DFT results

LDA gives a neutral Cu antisite on the Ge site (CuGe) in Cu₅Ge (C2/m) (36-atom host supercell) a mean density of states in a window of roughly ±0.4 eV centred on EF of 0.303 states/eV per atom. PET-OMat-S (machine-learned potential) predicts that a neutral Hg interstitial (Hgᵢ) in BaHgSnS₄ (Ama2) (28-atom simulation cell, with respect to the elemental phases) has a formation energy E_f of 0.62 eV. HSE06 gives orthorhombic Mo₂C a mean density of states in a window of roughly ±0.4 eV centred on EF of 0.426 states/eV per atom. PBEsol predicts that ordered AmAs₀.₇₅P₀.₂₅ (Pm3̄m) has an E_form of -1.19 eV/atom. PBEsol predicts that a sheet of PdGeSe4 has an IP of 5.49 eV. r2SCAN-L gives Mn₂CoFe₃ (P3̄m1) a mean density of states in a window of roughly ±0.4 eV centred on EF of 0.996 states/eV per atom, a spin polarization near the Fermi level of 36.29 % and a maximum atom-resolved spin moment of 2.182 μ_B. HSE06 gives TiVRuSn (F4̄3m) (remark: doubtful) a calculated bandgap of 0.55 eV. PBEsol predicts that the (001) surface of WRh₃ (Pmmn) (slab thickness = 9.5 Å) has an E_surf of 2.83 J m⁻².